Simulation summary

Q: What does DD-r2SCAN give for a Ge_Al-La_Al pair in alpha-aluminium oxide in R3̄c (in its lowest form at each charge) (remark: not checked against measurements)?
A: The relaxation volume (charge +1, Fermi level at the valence band top) is 18.9 Å³, the relaxation volume (charge +1, Fermi level at the conduction band bottom) is 26.9 Å³, the slope of the formation energy with tensile biaxial strain in the (001) plane (charge +1, Fermi level at the valence band top) is -592 meV/% and the slope of the formation energy with tensile strain under uniaxial stress along [100] (charge +1, Fermi level at the valence band top) is -209 meV/%.

Task: estimate the DD-r2SCAN result for C on Si's site next to Cl on C's site in 4H-SiC in P63mc (in its lowest form at each charge) (remark: not checked against measurements).
Answer: relaxation volume (charge +2, Fermi level at the valence band top) 2.1 Å³, relaxation volume (charge +2, Fermi level at the conduction band bottom) 3.1 Å³, slope of the formation energy with tensile biaxial strain in the (001) plane (charge +2, Fermi level at the valence band top) -179 meV/%, slope of the formation energy with tensile strain under uniaxial stress along [100] (charge +2, Fermi level at the valence band top, minimum over orientations) -115 meV/% and slope of the formation energy with tensile strain under uniaxial stress along [100] (charge +2, Fermi level at the valence band top, maximum over orientations) 15 meV/%